Simulation summary

| Compound | Space group | Theory | Polar optical phonon scattering rate of holes in the pure crystal at 600 K [per ps] |
|---|---|---|---|
| ZrGeO3 | R-3 | AMSET without the carriers' screening of phonons (r2SCAN's bands fitted to HSE06's, with spin-orbit coupling) | 237.7 |